DFT results

We ran HSE06 on a regular Si-O bond near the interface of amorphous La2O3 on amorphous SiO2 (2.7 Å into the amorphous SiO2 from interface 1, total charge 0, reaction: Si-O + H2O → Si-OH + H-O) (remark: one path at one site in one model; more than one step, with one saddle converged; not checked against measurements) and found that its barrier for the forward reaction is 0.06 eV and its reverse energy barrier is 1.77 eV. We ran r2SCAN + Boltzmann transport with a constant relaxation time on hexagonal SrPtSb [P-6m2] (r2SCAN structure) (remark: this method missed its lab check on Hall coefficients for a constant mean free path; without dispersion, so weakly bound layers or chains may lie too far apart; so anisotropic that a polycrystal's value can lie far from the mean) and found that its weak-field ordinary Hall coefficient at 295 K with the magnetic field along the a axis is 2.20 ×10⁻¹⁰ m³/C, its ordinary Hall coefficient R0 in the low-field limit (T = 295 K, H ∥ c, negative for electrons) is 6.38 ×10⁻¹⁰ m³/C and its direction-averaged initial slope dρ_H/dB of the ordinary Hall resistivity at 295 K (negative if electron-like) is 3.59 ×10⁻¹⁰ m³/C. We ran rev-vdW-DF2//r2SCAN+rVV10 on the reaction Sn (adatom) + Ga (top layer) → Sn (top layer) + Ga (adatom) (an adatom's exchange into the top layer) on clean GaAs (110) (1.35 nm² cell) (remark: not checked against measurements) and found that its energy change of the reaction is -0.14 eV. When the ligand redistribution Al(CH3)2Cl(g) + AlI3(g) → Al(CH3)ClI(g) + Al(CH3)I2(g) is calculated with ωB97M-V//ωB97X-D3(BJ) (remark: not checked against measurements), the ΔH of reaction at 298 K is -12.9 kJ/mol, the ΔG of reaction at 100 °C and 1 bar is -24.5 kJ/mol, the ΔG of reaction at 200 °C and 1 bar is -27.8 kJ/mol, the ΔG of reaction at 300 °C and 1 bar is -31.1 kJ/mol and the ΔG of reaction at 400 °C and 1 bar is -34.5 kJ/mol. When one HF molecule in low-density SiO2 glass (at one cell's lowest site, centred 2.7 Å from the nearest atom of the undisturbed glass, closest contact H to O 1.76 Å) is calculated with r2SCAN+rVV10 (remark: not checked against measurements; the glass is a bond-switching model), the solution energy (relative to the free gas, negative if bound) is -0.48 eV and the change in zero-point energy on dissolution is 0.07 eV. When rutile TiO2 with 1 Si for Ti in 8 formula units ((110) film clamped to the lattice of MoO2, space group Cm) is calculated with PBEsol (remark: not checked against measurements; for one orientation of the dopants), the strain energy relative to the unstrained cell is 119.7 meV per formula unit, the average in-plane stress σ_avg (> 0 for tension) is -6.5 GPa, the in-plane epitaxial strain applied through basal lattice constant a (positive for tension) is 6.48 % and the in-plane strain ε∥ applied via c (> 0 for tension) is -4.80 %. When O-site H (H_O) in an amorphous InGaZnO4 model cooled at 270 K/ps (charge 0, with H bonded to Zn at 1.65 Å, Ga at 1.70 Å, and 2.43 Å from the nearest O) is calculated with r2SCAN (remark: a learned potential made the glass), the H Bader charge is -0.43 e. When the etch step (*Ge)(*GeF)(*Si)SiF + HF(g) → (*Ge)(*GeF)SiF2 + *SiH (HF breaking the Si-Si back bond) on (100)-oriented Si0.5Ge0.5 with a 2×1 surface whose dimer atoms each carry one F (at the Si that starts bonded to F at 1.59, Si at 2.35, Ge at 2.39 and Ge at 2.47 Å, whose 2.35 Å bond breaks, 1.22 nm² cell) is calculated with RPBE//r2SCAN+rVV10 (remark: r2SCAN+rVV10 missed its lab check on barriers; one random arrangement of the alloy), the ΔE‡ relative to the adsorbed reactants is 1.61 eV, the ΔE‡ measured from the separated reactants is 1.49 eV and the reverse activation barrier is 1.89 eV.